Formula & Space group & Case & Functional & Remark & Result \\
\hline
Bi$_{6}$WO$_{12}$ & R$\bar{3}$ & - & DFT (PBEsol) & - & calculated width of the largest electronic gap close to E$_{F}$ 2.196 eV; calculated occupied-unoccupied gap 2.196 eV \\
HfPdCuSi$_{2}$ & I$\bar{4}$m2 & (100) surface plane, thickness t = 3.8 Å & hybrid DFT (HSE06) & doubtful & workfunction 4.19 eV \\
MoCo2Al & P4/mmm & (110) surface, 7.6 Å film & hybrid DFT (HSE06) & doubtful: it includes the strain energy of another functional's geometry & surface energy 3.02 J/m² \\
Sr2FeCoN4 & Cmc21 & - & DFT (r2SCAN) & - & DOS within ~0.4 eV of E$_{F}$ 0.566 states/eV per atom; excess enthalpy over a mechanical mixture of Cmce SrFeN$_{2}$ and Cmce SrCoN$_{2}$ -12.90 meV per atom \\
Mg$_{2}$RuGa$_{3}$ & R$\bar{3}$m & Al atom occupying a Ga lattice site, substitution level 1/12 & optPBE-vdW & - & DOS within ~0.4 eV of E$_{F}$ 0.399 states/eV per atom \\
ordered Cd$_{0.25}$Zn$_{0.75}$Te & R3m & (11$\bar{2}$0) surface plane, thickness t = 8.7 Å & hybrid DFT (HSE06) & - & electron affinity (EA) 3.26 eV \\
Pb$_{3}$Hg$_{3}$SeTe$_{2}$S$_{3}$ & Cm & - & DFT (r2SCAN) & - & average distance from Te to its 3 nearest neighbors 2.936 Å; average distance from S to its 3 nearest neighbors 2.664 Å \\
Zr$_{2}$Pt$_{3}$PdSi$_{4}$ & P$\bar{4}$m2 & neutral interstitial Si, periodic cell with 40 atoms & DFT (PBEsol) & - & DOS within ~0.4 eV of E$_{F}$ 0.437 states/eV per atom \\
Ta2CSb2 & R-3m & sheet, 3 layers & DFT-LDA & - & DOS within ~0.2 eV of E$_{F}$ 0.420 states/eV per atom \\
MgAg$_{6}$Al & P$\bar{6}$m2 & neutral Ag monovacancy (site 1 of 2), 24-atom supercell, referenced to the pure elements & r²SCAN+rVV10 & doubtful: it includes the strain energy of another functional's geometry & E$_{f}$ 0.93 eV \\
Cd$_{5}$HgS$_{4}$Se$_{2}$ & P3m1 & neutral S monovacancy (site 4 of 4), periodic cell with 36 atoms & DSH & - & calculated width of the largest electronic gap close to E$_{F}$ 1.899 eV; calculated occupied-unoccupied gap 1.899 eV \\
barium platinate & P6_3mc & - & GW (G₀W₀@HSE06) & - & calculated band-gap energy 4.39 eV \\
PdNi$_{3}$ & R$\bar{3}$m & (11$\bar{2}$0) surface plane, thickness t = 7.7 Å & DFT-LDA & - & DOS within ~0.2 eV of E$_{F}$ 1.793 states/eV per atom; spin polarization near the Fermi level -78.61 %; highest spin magnetic moment among all atomic sites 0.822 μB \\
ZrAuAl$_{2}$ & P4/mmm & - & optB86b-vdW & - & DOS within ~0.4 eV of E$_{F}$ 0.406 states/eV per atom \\
UN$_{2}$ & Fm$\bar{3}$m & (111) surface plane, thickness t = 9.0 Å & LDA+SOC & - & ionization potential (IP) 5.68 eV \\
TaPd$_{9}$Ga$_{2}$ & P4/mmm & Hg atom occupying a Ga lattice site, substitution level 1/8 & r²SCAN+rVV10 & - & DOS within ~0.4 eV of E$_{F}$ 0.480 states/eV per atom \\